Simulation summary

t-hafnium oxide, gadolinium replacing hafnium (GdHf), 1 in 8 | PBEsol | unit cell dimension a 3.608 Å | lattice parameter c 5.162 Å | average distance from the dopant site to its 4 nearest neighbors 2.290 Å | change in average atomic volume 2.242 %
Au2AgIn2Sn in #115, lithium replacing gold (LiAu), 1 in 8 | r2SCAN | unit cell dimension a 4.650 Å | lattice parameter c 6.372 Å | average distance from the dopant site to its 8 nearest neighbors 2.770 Å | change in average atomic volume -0.877 %